Simulation summary

When a surface Al atom (bonded to 4 O, and to N of the adsorbate; 1.8 Å below the adsorbate-free surface's top heavy atom) beside intact adsorbed Zr(NMe2)4 on Al2O3 (amorphous, 7.2 surface OH per nm²) (at a coverage of 0.45/nm²) is calculated with HSE06 ΔSCF on r2SCAN+rVV10 geometries (remark: its lab check passed, but had no case like this; one small patch, and a learned potential made the glass; the surface is metastable, as it has a lower form; its calibration, in a metal, may not carry over; at best metastable, as a reacted form is lower), the core-level Al 2p3/2 binding energy (from the vacuum level of the adsorbate-free surface, calibrated to one measured line) is 79.37 eV.